Simulation summary

the gas-phase dissociative ionization e⁻ + Hf(SiCl3)(NMe2)3 → Hf(NMe2)3⁺ + SiCl3 + 2 e⁻ | PBE0-D3(BJ)//ωB97X-D3(BJ) (remark: not checked against measurements) | 0 K thermochemical limit for the reaction: 8.73 eV
reaction Rh(MeCp)(chd)* + H* → Rh(chd)* + MeCpH* on Rh(211), MeCpH: 1-methylcyclopentadiene, chd: 1,3-cyclohexadiene | r2SCAN+rVV10//rev-vdW-DF2 (remark: this method puts whole depositions too far uphill; an adsorbate's ring lies on the surface, and has nearly left its metal; the slab's lower magnetic state isn't used) | reaction energy relative to isolated adsorbed species, without coadsorbate interactions: -1.74 eV
ordered Hf0.5Zr0.5O2 (Pc), Al incorporated on the Hf sublattice, net spin moment: 2 μB for charge +1, 1 μB for charge 0 | r²SCAN (remark: the same atoms are lower as another defect; one charge would lose its carrier to a band; the host itself traps this carrier about as well; this method missed its lab check) | (+/0) donor level above the valence band: -0.17 eV | donor ionization energy (+/0): 4.64 eV
GaAs, N incorporated on the As sublattice complexed with a missing Ga atom, global-minimum configuration found for each charge state | HSE (remark: the spin is unsure; it may have changed its form) | charge transition level ε(-1/-2) relative to the VBM at -2% biaxial strain in the (001) plane, most favorable defect orientation: 0.303 eV
TiN (Fm-3m), [11-2]-oriented open step on the titanium-terminated (111) face, monolayer-high unreconstructed step from the (375) vicinal surface, terrace width 7.4 Å, most stable edge termination in PBEsol for μ midway between the elemental limits, lowest-coordinated edge atom Ti (CN 3), N excess of 1 per step period over bulk plus terraces, for Ti with CN 4 (cutoff 2.53 Å) | GGA-PBEsol | atomic shift from the bulk-truncated position perpendicular to the vicinal plane (positive toward the vacuum): -0.06 Å | mean bond strain with respect to the bulk crystal: -2.3 % | occupied d-band center relative to the Fermi level: -2.93 eV
fluorinated anatase TiO2(101) (F_term = 5.2 nm⁻², F_br = 5.2 nm⁻²) after exchanging 1.7 O nm⁻² for 2 F each, 1.16 nm² slab cell | r2SCAN+rVV10 (remark: a rebuilt layer, which a real surface needn't reach) | back bonds broken per computational cell: 2
S at the coincidence interface of Cu(111) with two sheets of 2H-MoS2, substituting at the Cu site of greatest compression, areal density one solute per 1.04 nm², 19:12 cell matching, rotation angle 6.6°, MoS2 in-plane strains of -0.2% and -0.2% | r2SCAN+rVV10 (remark: not checked against measurements; an idealized interface, with no sites tried inside the MoS2) | segregation energy relative to a substitutional site in bulk Cu (negative = favorable segregation): 0.13 eV
decomposition SiH2CH3* → CH3* + SiH2* on Si/Ti-terminated C54-structured TiSi2(131) (axes a < b < c) | harmonic transition-state theory on RPBE//rev-vdW-DF2 (remark: the saddle has no imaginary mode on a rigid slab) | log10(k1/s⁻¹), forward step, T = 200 °C: 6.6 | log10(k1/s⁻¹), forward step, T = 300 °C: 7.7 | log10(k1/s⁻¹), forward step, T = 400 °C: 8.4 | log10 of the site-normalized backward rate constant in s⁻¹ at unit coverages, 300 °C: 10.1
AlN, C incorporated on the N sublattice complexed with Ge incorporated on the Al sublattice, charge -1, spin 1/2, about Cs symmetry, nucleus: Al with 4 N at 1.85 to 1.91 Å, 3.16 Å from the atom with the most spin, mean of 2 alike | PBEsol on HSE06 geometries (remark: this charge is never the stable one; rough, as it's sensitive to the k-mesh; the isotropic part lacks core polarization) | isotropic component of the aluminum-27 hyperfine interaction: 15.5 MHz | ²⁷Al dipolar hyperfine coupling b (A∥ = a_iso + 2b): 0.99 MHz
baddeleyite-type HfO2, Ca incorporated on the Hf sublattice complexed with Ta incorporated on the Hf sublattice, charge -2, spin 1/2, about C1 symmetry, nucleus: O with 3 Hf at 2.09 to 2.29 Å and 1 Ta at 2.26 Å, 2.26 Å from the atom with the most spin | HSE | isotropic ¹⁷O HFCC: 0.02 MHz | anisotropic ¹⁷O hyperfine coupling constant b (A∥ = a + 2b): -3.84 MHz | CQ(¹⁷O): -1.06 MHz | asymmetry of the EFG tensor: 0.89 | local spin population from Voronoi analysis: 0.040 electrons | p-orbital spin population in the atom's PAW sphere: 0.007 electrons
α-cristobalite SiO2(101) surface with 4.9 single silanol groups per nm², band of the antisymmetric Mo-Cl stretch of Cl bonded to Mo (one mode per cell) at the reacting site after the step O-MoCl4* + AlEt3 → O-MoEtCl3* + AlEt2Cl (earlier: MoCl5 binds at O-H and loses Cl as HCl), 1.6 nm² per periodic cell | rev-vdW-DF2 (remark: such values missed their lab check in r2SCAN+rVV10; the product may have lower forms; less sure, as it couples to atoms that were held) | harmonic normal-mode frequency: 369 cm⁻¹
In/Ir(100), single adatom at a close-packed step | GGA-PBEsol (remark: the same calculation in r2SCAN+rVV10 missed its lab check on barriers) | Ea for hopping on the upper terrace: 0.610 eV | activation energy for adatom hopping along the foot of the step: 0.446 eV | energy barrier for an adatom at the upper step edge to hop down to the lower terrace: 0.845 eV | Ehrlich–Schwoebel barrier for hopping (step-descent saddle energy minus terrace saddle energy): 0.265 eV
surface Co(CO)3(NO) splitting into Co(CO)3 and NO, all adsorbed, on Co/Si-terminated CoSi(100) precovered with 4.3 I per nm², slab cell with a surface area of 1.17 nm² | harmonic transition-state theory on optB88-vdW//rev-vdW-DF2 (remark: the same calculation in rev-vdW-DF2 missed its lab check on clean surfaces' barriers; the surface itself rearranges; an adsorbed state may be short-lived; may be too fast, as any rise to the separated fragments isn't counted) | log10(k1/s⁻¹), forward step, T = 200 °C: 7.3 | log10(k1/s⁻¹), forward step, T = 300 °C: 8.4 | log10(k1/s⁻¹), forward step, T = 400 °C: 9.2
reaction Ru(dmpd)2* → Ru(CH3C(CH2)CHC(CH2)CH2)(dmpd)* + H* on Ru(10-15) precovered with 11.8 H per nm², 1.69 nm² cell, dmpd: 2,4-dimethylpentadienyl | RPBE//rev-vdW-DF2 (remark: it binds differently on the clean surface) | coverage-induced shift of the transition-state energy from its clean-surface value, both relative to the gas phase: 2.85 eV
MgO (Fm-3m), N on O's site next to a vacancy of Mg, charge +1, spin 1, about Cs symmetry, nucleus: O with 6 Mg at 2.09 to 2.18 Å, 2.81 Å from the atom with the most spin, mean of 2 alike | DD-PBE0 on HSE06 geometries | isotropic ¹⁷O HFCC: -1.06 MHz | anisotropic ¹⁷O hyperfine coupling constant b (A∥ = a + 2b): -1.67 MHz | CQ(¹⁷O): 0.56 MHz | local spin population from Voronoi analysis: 0.016 electrons
4H-SiC, S incorporated on the C sublattice complexed with vanadium incorporated on the Si sublattice, 4H polytype, charge +1, spin 1, on the quasi-cubic site of C and the quasi-cubic site of Si, about C3v symmetry, nucleus: Si with 4 C at 1.85 to 1.93 Å, 2.71 Å from the atom with the most spin, mean of 3 alike | r2SCAN on HSE06 geometries (remark: the isotropic part lacks core polarization) | Si-29 contact hyperfine constant: -18.6 MHz | ²⁹Si anisotropic hyperfine parameter b (with A∥ = a + 2b): -0.86 MHz
amorphous GaZnO_x (Ga/Zn = 1/1), Ga atom (bonded to 4 O; 3.27 Å from the defect) at an O vacancy holding two H (charge 0; as two H on metals; the missing O was bonded to 2 Ga and 1 Zn; nearest metals Ga at 1.8 Å, Zn at 2.0 Å, Zn at 3.0 Å, Zn at 3.1 Å and Ga at 3.2 Å) | LAK on r2SCAN geometries (remark: such values missed their lab check; a learned potential made the glass; includes a lasting rearrangement of the glass) | ⁷¹Ga quadrupolar coupling constant C_Q: 5.9 MHz
BN (F-43m), Pd at an interstitial site | HSE (remark: a lower state may be missing; less sure for a partly filled d or f shell; the host's gap may be too narrow; this method missed its lab check) | (3+/2+) triple donor level above the valence band: 0.50 eV | (3+/2+) triple donor level below the conduction band: 5.29 eV
amorphous Ga-Zn oxide (Ga:Zn = 1:2), 11 non-hydroxyl O atoms (those within 4 Å of the defect) at interstitial H (charge +1; as a hydroxyl; nearest metals Zn at 2.3 Å, Zn at 2.5 Å, Ga at 2.6 Å, Zn at 2.8 Å and Zn at 2.9 Å) | r²SCAN (remark: not checked against measurements; a learned potential made the glass; without the cell's charged background, about 0.2 eV higher per unit of positive charge) | site-averaged initial-state O 1s CLBE shift relative to the same sites without the defect: 0.20 eV
zircon-type HfSiO4, P incorporated on the Si sublattice, net charge -1 e | r²SCAN (remark: such values missed their lab check, which had only other elements) | initial-state shift in Hf 4f core-electron binding energy (ΔCEBE) from its perfect-crystal value, for a single atom 2.9 Å from the defect center: -0.18 eV | initial-state shift in Hf 4f core-electron binding energy (ΔCEBE) from its perfect-crystal value, for a single atom 3.2 Å from the defect center: -0.80 eV | initial-state shift in Hf 4f core-electron binding energy (ΔCEBE) from its perfect-crystal value, for a single atom 3.4 Å from the defect center: -0.21 eV | initial-state shift in Hf 4f core-electron binding energy (ΔCEBE) from its perfect-crystal value, for a single atom 4.1 Å from the defect center: -0.99 eV
β-Si3N4(0001) surface with 6.0 OH and 6.0 NH groups per nm², Si atom (bonded to 3 Cl and Si) of intact adsorbed Si2Cl6, coverage = 0.67/nm2 | r2SCAN+rVV10 (remark: the surface is metastable, as it has a lower form; partly dissociated, with a bond stretched by over 18%; a bond of the surface opens) | d_min(Si–Cl): 2.03 Å | longest Si–Cl bond length: 2.05 Å | bonded Si–Si distance: 2.36 Å | vertical position with respect to the top non-H surface atom prior to adsorption: 3.0 Å
SiH2Cl2 on Si-terminated CoSi2(111) with 5.4 Co atoms per nm² preadsorbed, slab cell with a surface area of 1.12 nm² | RPBE//rev-vdW-DF2 (remark: the same calculation in rev-vdW-DF2 missed its lab check on clean surfaces; an adsorbed state may be short-lived; it may split as it lands; it binds differently on the clean surface) | shift in adsorption energy vs. the clean surface (positive if weaker): -1.58 eV
amorphous In-Ga-Zn-O (In:Ga:Zn = 1:4:1), O atom (neighbours Ga at 1.89 Å (which has 5 O), Zn at 1.96 Å (4 O), In at 2.07 Å (5 O)), defect-free, melt-quenched sample 3, broadened by 1 eV, energy scale aligned to the experimental peak of ZnO | LAK with a full core hole on r2SCAN geometries (remark: such values missed their lab check; a learned potential made the glass) | oxygen K-edge photoabsorption onset (defined by σ reaching 0.25 Mb): 531.50 eV | spectral centroid Ec of the oxygen K-edge absorption in the range 528 to 548 eV: 538.74 eV | position of the 1st of 3 absorption peaks at the O K edge: 533.9 eV | O K-edge absorption peak energy (2nd of 3 peaks): 538.8 eV | hν at O K-edge XAS peak 3 of 3: 543.8 eV
alpha-quartz GeO2 (P3_121), H at an interstitial site, net spin moment: 0 μB for charge +1, 1 μB for charge 0 | HSE (remark: one charge is never the lowest (negative U); the carrier changes its orbital on the way; from an extrapolated curve; such barriers missed their lab check, and real ones can be far lower) | classical barrier to electron trapping by the defect in charge state +1, from configuration-coordinate curves: 0.40 eV | electron capture barrier from Marcus theory (initial charge state +1): 0.39 eV | Marcus barrier height for hole trapping at the defect with charge 0: 0.94 eV
*AlH(CH3)2F → *AlH(CH3)2 + *F on the Al/Ru-terminated RuAl(110) facet | rev-vdW-DF2 (remark: this method puts whole depositions too far uphill) | reaction energy relative to isolated adsorbed species, without coadsorbate interactions: -0.01 eV
amorphous GaZnO_x (Ga/Zn = 5/1), O atom (bonded to 3 Ga; 2.51 Å from the defect) at an O vacancy with one H 2.8 Å away (charge -1; as H on metal; the missing O was bonded to 3 Ga; the metals nearest to the vacant site are Ga at 1.5 Å, Ga at 1.6 Å, Ga at 2.3 Å, Ga at 2.9 Å and Ga at 3.1 Å) | LAK on r2SCAN geometries (remark: such values missed their lab check; a learned potential made the glass; metals trap two of the electrons; the sign means little, as η is near 1) | NQCC C_Q for ¹⁷O: 4.74 MHz
Br segregated at the Σ9 (114)[1-10] symmetric tilt grain boundary in bcc Mo, A = 0.84 nm² per solute | GGA-PBEsol (remark: the same calculation in r2SCAN missed its lab check) | solute binding energy at the most stable site relative to a substitutional site in bulk Mo, negative if bound: -1.38 eV
SiO2/Si3N4 stack, added B atom (bonded to 3 N at 1.46 to 1.50 Å; 6.6 Å into the amorphous Si3N4 from the interface) at a Si dangling bond (backed by three N) with B in place of the Si (charge 0; 6.6 Å into the amorphous Si3N4 from the interface) in a stack | r2SCAN ΔSCF on HSE06 geometries (remark: atoms' shifts narrowly missed their lab check; one small model of the interface) | B 1s BE vs. amorphous Si3N4 VBM (calibrated to one measured line): 190.27 eV
CHCHCC surface species on a Ni2Al3(10-11) slab with aluminum termination | rev-vdW-DF2 | shortest C-Al distance (adsorbate C, surface Al): 2.00 Å | longest C-C bond length in the adsorbate: 1.47 Å | d(C–H) in the adsorbate: 1.10 Å
a single Bi adatom on bare Si(100), with buckled dimers (p(2×2)), unreacted with the surface | rev-vdW-DF2 (remark: the same calculation in r2SCAN+rVV10 missed its lab check) | adatom adsorption energy vs. free atom, sign chosen so that positive means bound: 2.75 eV
Cl⁻ attack on a Ti(OH)3-OTi(OH)3 cluster representing TiO2 with Ti–O bond rupture in aqueous medium, 1 M etchant, 3 more waters treated explicitly, bond from the metal to the incoming group forms first | ωB97M-V/SMD//B3LYP-D4 (remark: this method missed its lab check; the metal has fewer neighbors than in many solids, so may react far more easily than its film; the metal may hold too few waters; ωB97M-V's barriers on metals are below measured ones; forms with a further bridge, which can be much lower, were left out) | gas-phase electronic contribution to the activation free energy at 25 °C: 102.5 kJ mol⁻¹ | continuum solvation term of the activation Gibbs energy ΔG‡ at 25 °C: -65.6 kJ mol⁻¹ | zero-point correction to the Gibbs free energy barrier at 25 °C: 7.0 kJ mol⁻¹ | thermal enthalpy term ΔH‡_therm of the Gibbs energy of activation at 25 °C: -2.2 kJ mol⁻¹ | entropic contribution (−TΔS‡) to the Gibbs free energy of activation at 25 °C: 6.6 kJ mol⁻¹
clean Si(001) 2×1 surface terminated by two atomic layers of Ge, reaction SiH4(g) → SiH3* + H* (dissociative adsorption) at the two atoms of one dimer (bare Ge and bare Ge), in-plane supercell area 2.36 nm² | HSE06-D3(BJ)//r2SCAN+rVV10 (remark: r2SCAN+rVV10 missed its lab check on barriers) | activation barrier relative to the adsorbed state: 0.80 eV | overall activation energy, largest rise from any state to a later one: 0.80 eV